DFT results

Formula & Symmetry & Theory & Remark & Result & experiment \\
\hline
iron rhodium (FeRh) & #51 & GGA-PBEsol & not the ground state & magnetic moment 0.91 Bohr magnetons per atom & FeRh (CsCl-type, Pm-3m): saturation moment per atom 1.85 μB (polycrystal, 52.0 at.% Rh; high-temperature ferromagnetic phase, extrapolated to 0 K, magnetization) \\
AlAgHg2S4 & #121 & PET-OMAD-S (machine-learned potential) & without LO-TO splitting & highest-frequency Γ mode without LO–TO splitting 415 cm⁻¹ & - \\